Computed values

- HCOOH(ads) → COOH(ads) + H(ads) on Mo(110) at a CO precoverage of 7.1 nm⁻², in-plane cell area 1.12 nm²: harmonic transition-state theory on RPBE//rev-vdW-DF2 (remark: the barrier may be too high, as the path starts above the reactants' lowest state; any barrier to entering the layer is left out) log10(sr) at 300 °C, with sr the reactive sticking coefficient without blocking by the layer -3.5